Computed values

r2SCAN+rVV10 run on isolated Ne atom on unsupported monolayer WSe₂ (1H phase) with one upper-surface Se vacancy (remark: r2SCAN+rVV10 missed its lab check on the few such cases measured; bonds of the sheet break open; new bonds form within the sheet) finished: energy relative to the free gas (at the transition state for passing through) = 6.96 eV, barrier to pass through the sheet from its physisorption well on the upper side = 7.05 eV, barrier from its well within the opening to the highest point of its way through = 4.26 eV